Sc3IrIn3Si2 (space group P-62m) / DFT (r2SCAN) / electric field gradient (EFG) V_zz at iridium nuclei: 5.10 ×10²¹ V/m² / η_Q(Ir): 0.00
Pd3Hg (space group #139) / DFT (r2SCAN) / electric field gradient (EFG) V_zz at mercury nuclei: -0.01 ×10²¹ V/m²
MnIr2Ga8 (space group C2/m) / DFT (r2SCAN) / abs(C_Q) for Ir: 255 MHz / highest Ir NQR frequency: 136 MHz
orthorhombic BaTiO3(100)/perovskite CaSnO3(010) / r2SCAN+rVV10 / interfacial dipole: 2.11 eV
La6CoIr2Pt (space group #146) / DFT (r2SCAN) / electric field gradient (EFG) V_zz at platinum nuclei: -12.9 ×10²¹ V/m² / η_Q(Pt): 0.00
Mg4Rh5Ir (space group #123), 193Ir nuclear gamma resonance (NGR) spectrum / DFT (r2SCAN) / Mössbauer quadrupole splitting of iridium: -1.97 mm/s / electric field gradient (EFG) V_zz at iridium nuclei: -12.8 ×10²¹ V/m² / η_Q(Ir): 0.00
LuNbO4(010) deposited on GeSb2Te4(0001) / r2SCAN+rVV10 with HSE06 band edges (remark: this method missed its lab check) / E_c(LuNbO4) - E_c(GeSb2Te4): 1.19 eV
Cs2Pt3Se4 (space group #69) / r2SCAN+rVV10 / rms displacement of Cs along the a axis at 298 K: 0.156 Å / b-axis RMS displacement of Cs at 298 K: 0.150 Å / rms thermal displacement of Cs atoms parallel to c at 298 K: 0.154 Å / rms displacement of Pt along the a axis at 298 K: 0.120 Å / b-axis RMS displacement of Pt at 298 K: 0.106 Å / rms thermal displacement of Pt atoms parallel to c at 298 K: 0.138 Å